DFT results

1. C₁₆H₁₆FNO₃ in P2₁, No. 4: r2SCAN+rVV10 shifted to the HSE06 gap long-wavelength refractive index 1.80, high-frequency relative permittivity 3.25, RI at 589 nm 1.90, Δn(λ → ∞) 0.357, Δn(589 nm) 0.474, Vd 9.1
2. CsPdUS₃ in Cmcm, No. 63: r2SCAN+rVV10 shifted to the HSE06 gap long-wavelength refractive index 2.96, high-frequency relative permittivity 8.76, RI at 589 nm 2.61, Δn(λ → ∞) 0.959, Δn(589 nm) 0.701, optical absorption edge at 1 μm⁻¹ (direct transitions only) 1.24 eV
3. Cs₂KPd₃F₁₂ in C2, No. 5: r2SCAN shifted to the HSE06 gap long-wavelength refractive index 1.85, high-frequency relative permittivity 3.42, RI at 589 nm 2.10, Δn(λ → ∞) 0.236, Δn(589 nm) 0.578, optical absorption edge at 1 μm⁻¹ (direct transitions only) 2.39 eV
4. C₄H₁₈B₂P₂ in P2₁/c, No. 14: r2SCAN+rVV10 shifted to the HSE06 gap long-wavelength refractive index 1.66, high-frequency relative permittivity 2.77, RI at 589 nm 1.69, Δn(λ → ∞) 0.030, Δn(589 nm) 0.034, Vd 43
5. KFeP₂O₇ in P2₁/c, No. 14: r2SCAN+U shifted to the HSE06 gap long-wavelength refractive index 1.67, high-frequency relative permittivity 2.78, RI at 589 nm 1.70, Δn(λ → ∞) 0.031, Δn(589 nm) 0.039, Vd 28
6. K₃YSb₂Te₆ in C2/m, No. 12: r2SCAN+rVV10 shifted to the HSE06 gap long-wavelength refractive index 3.19, high-frequency relative permittivity 10.1, RI at 589 nm 5.44, Δn(λ → ∞) 0.471, Δn(589 nm) 2.746, optical absorption edge at 1 μm⁻¹ (direct transitions only) 2.07 eV
7. BaInBi in P3m1, No. 156: r2SCAN shifted to the HSE06 gap with spin–orbit coupling long-wavelength refractive index 5.30, high-frequency relative permittivity 28.0, RI at 589 nm 3.68, Δn(λ → ∞) 1.508, Δn(589 nm) 0.454, optical absorption edge at 1 μm⁻¹ (direct transitions only) 0.37 eV
8. C₆H₅NO₅S in P-1, No. 2: r2SCAN+rVV10 shifted to the HSE06 gap long-wavelength refractive index 1.73, high-frequency relative permittivity 2.98, RI at 589 nm 1.76, Δn(λ → ∞) 0.287, Δn(589 nm) 0.317, Vd 30
9. K₂SrCd₂Se₄ in C2/m, No. 12: r2SCAN+rVV10 shifted to the HSE06 gap long-wavelength refractive index 2.21, high-frequency relative permittivity 4.91, RI at 589 nm 2.39, Δn(λ → ∞) 0.041, Δn(589 nm) 0.033, optical absorption edge at 1 μm⁻¹ (direct transitions only) 2.35 eV
10. SrEuF₄ in P4/mmm, No. 123: r2SCAN shifted to the HSE06 gap long-wavelength refractive index 1.54, high-frequency relative permittivity 2.36, RI at 589 nm 1.56, Δn(λ → ∞) 0.008, Δn(589 nm) 0.012, optical absorption edge at 1 μm⁻¹ (direct transitions only) 3.60 eV
11. C₁₀H₁₁N₃O₃ in P-1, No. 2: r2SCAN+rVV10 shifted to the HSE06 gap long-wavelength refractive index 1.81, high-frequency relative permittivity 3.29, RI at 589 nm 1.90, Δn(λ → ∞) 0.524, Δn(589 nm) 0.665, Vd 11
12. MnFe₂Sb₂(PO₄)₆ in R-3, No. 148: r2SCAN+U shifted to the HSE06 gap long-wavelength refractive index 1.71, high-frequency relative permittivity 2.92, RI at 589 nm 1.74, Δn(λ → ∞) 0.012, Δn(589 nm) 0.014, Vd 33
13. LiAlSi₂O₆ in P2₁/c, No. 14: r2SCAN shifted to the HSE06 gap long-wavelength refractive index 1.63, high-frequency relative permittivity 2.67, RI at 589 nm 1.64, Δn(λ → ∞) 0.009, Δn(589 nm) 0.010, Vd 88 [experiment: LiAlSi2O6 (spodumene (kunzite), C2/c): size of the birefringence = 0.015 (single crystal, at 589 nm); LiAlSi2O6 (spodumene, C2/c): refractive index = 1.66 (at 589 nm, single representative index of anisotropic mineral)]
14. Ca₂LaMoO₆ in P2₁/c, No. 14: r2SCAN+U shifted to the HSE06 gap long-wavelength refractive index 2.16, high-frequency relative permittivity 4.68, RI at 589 nm 2.04, Δn(λ → ∞) 0.090, Δn(589 nm) 0.340, optical absorption edge at 1 μm⁻¹ (direct transitions only) 1.91 eV
15. Li2Al2Te3Se in C2: r2SCAN+rVV10 shifted to the HSE06 gap long-wavelength refractive index 2.36, high-frequency relative permittivity 5.58, RI at 589 nm 2.50, Δn(λ → ∞) 0.024, Δn(589 nm) 0.036, Vd 13
16. Al₂Te₂BrCl in Cm, No. 8: r2SCAN+rVV10 shifted to the HSE06 gap long-wavelength refractive index 2.18, high-frequency relative permittivity 4.74, RI at 589 nm 2.28, Δn(λ → ∞) 0.182, Δn(589 nm) 0.250, Vd 15
17. OsHCl₆ in P-1, No. 2: r2SCAN+rVV10 shifted to the HSE06 gap long-wavelength refractive index 2.32, high-frequency relative permittivity 5.39, RI at 589 nm 2.88, Δn(λ → ∞) 0.392, Δn(589 nm) 0.842, optical absorption edge at 1 μm⁻¹ (direct transitions only) 1.90 eV
18. Zn₂InGaO₅ in P6₃/mmc, No. 194: r2SCAN shifted to the HSE06 gap long-wavelength refractive index 1.92, high-frequency relative permittivity 3.67, RI at 589 nm 1.96, Δn(λ → ∞) 0.004, Δn(589 nm) 0.002, Vd 22
19. SrCu₂GeSe₄ in Ama2, No. 40: r2SCAN shifted to the HSE06 gap long-wavelength refractive index 2.72, high-frequency relative permittivity 7.41, RI at 589 nm 3.24, Δn(λ → ∞) 0.171, Δn(589 nm) 0.401, optical absorption edge at 1 μm⁻¹ (direct transitions only) 1.90 eV
20. Li4MgReO6 in C2: r2SCAN shifted to the HSE06 gap long-wavelength refractive index 2.22, high-frequency relative permittivity 4.93, Δn(λ → ∞) 0.325, Δn(589 nm) 1.982, optical absorption edge at 1 μm⁻¹ (direct transitions only) 1.75 eV, calculated optical absorption onset relative to Eg 0.06 eV
21. Ba4BiAsI2 in P2/m: r2SCAN+rVV10 shifted to the HSE06 gap long-wavelength refractive index 2.50, high-frequency relative permittivity 6.27, RI at 589 nm 2.83, Δn(λ → ∞) 0.038, Δn(589 nm) 0.094, optical absorption edge at 1 μm⁻¹ (direct transitions only) 1.53 eV
22. Ba₂OBrF in P3m1, No. 156: r2SCAN+rVV10 shifted to the HSE06 gap long-wavelength refractive index 1.76, high-frequency relative permittivity 3.11, RI at 589 nm 1.79, Δn(λ → ∞) 0.031, Δn(589 nm) 0.032, Vd 37
23. K4AtO5 in I4: r2SCAN shifted to the HSE06 gap long-wavelength refractive index 1.84, high-frequency relative permittivity 3.40, RI at 589 nm 1.89, Δn(λ → ∞) 0.162, Δn(589 nm) 0.414, optical absorption edge at 1 μm⁻¹ (direct transitions only) 1.78 eV
24. Cs₂NaUOF₅ in I4mm, No. 107: r2SCAN+U shifted to the HSE06 gap long-wavelength refractive index 1.57, high-frequency relative permittivity 2.47, RI at 589 nm 1.59, Δn(λ → ∞) 0.061, Δn(589 nm) 0.064, Vd 60